DFT results

one-shot HSE06 on r2SCAN+rVV10 orbitals and geometries run on a free-standing (111) film of 6 cation layers cut from monoclinic (P21/c) ZrO2, bare, doped with 1 Ge for Zr per 49 Å² cell, dopants in the middle layers (remark: not checked against measurements) finished: solution energy (taking up rutile GeO2 and giving off monoclinic ZrO2) = 1.129 eV per Ge